Task: estimate the MACE-MPA-0 (machine-learned potential) result for Ti2Nb in Cmcm, #63.
Answer: heat of formation 0.06 eV per atom

Task: estimate the r2SCAN meta-GGA result for Rb2K2Ag2AsP in Pm.
Answer: heat of formation -0.46 eV per atom

Task: estimate the revTPSS result for SnSiGe2 in P3m1, #156 (remark: doubtful: it includes the strain energy of another functional's geometry).
Answer: heat of formation 0.08 eV per atom

Q: What does r2SCAN+D3(BJ) give for VW3 in P4/mmm, #123?
A: The heat of formation is -0.08 eV per atom.

Task: estimate the r2SCAN+D3(BJ) result for CuLa2N2 in I4/mmm, #139.
Answer: heat of formation -1.25 eV per atom

Q: What does HSE06 hybrid DFT give for MgSn2 in R-3m (remark: doubtful: it includes the strain energy of another functional's geometry)?
A: The heat of formation is -0.03 eV per atom.

Q: What does DFT (PBEsol) give for ScPtCo4 in F-43m, #216?
A: The heat of formation is -0.30 eV per atom.

Task: estimate the PET-OMat-S (machine-learned potential) result for LaCuC2 in Cmcm, #63.
Answer: heat of formation 0.00 eV per atom

Q: What does PET-MAD-S 1.6 (machine-learned potential) give for RbGaPH in P3m1, #156?
A: The heat of formation is -0.47 eV per atom.

Task: estimate the DFT (PBEsol) result for Mo3RhPt2 in P4/mmm.
Answer: heat of formation -0.27 eV per atom

Task: estimate the SevenNet-0 (machine-learned potential) result for Nb8V in I4/mmm, #139.
Answer: heat of formation 0.03 eV per atom

Task: estimate the mBEEF result for BaSn2Ge2 in I4/mmm, #139.
Answer: heat of formation -0.29 eV per atom